Calculated properties

Calculations on monoclinic K5Y2Si4O13F (space group P21/m) with DFT-r2SCAN yield a density of 3.19 g/cm³.